First-principles data

Task: estimate the LDA result for LaBiAl2O6 (Imm2) (+1.5% uniaxial strain along [100]).
Answer: energy relative to the unstrained structure 2.392 meV/atom and stress along the uniaxial loading direction (positive for tension) 4.793 GPa

Task: estimate the r2SCAN result for Mg2C (Fm-3m) (+3% biaxial strain in the (001) plane).
Answer: energy relative to the unstrained structure 20.77 meV/atom and average in-plane stress (tensile positive) 7.825 GPa

Q: What does MACE-MPA-0 (machine-learned potential) give for rhombohedral ZrSrN2 (No. 166) ((0001) in-plane biaxial strain of +3.6%)?
A: The energy relative to the unstrained structure is 38.02 meV/atom and the average in-plane stress (tensile positive) is 10.67 GPa.

Q: What does r2SCAN give for ottemannite (Sn2S3) (under uniaxial strain of +0.5% in the [010] direction)?
A: The energy relative to the unstrained structure is 0.145 meV/atom and the stress along the uniaxial loading direction (positive for tension) is 0.374 GPa.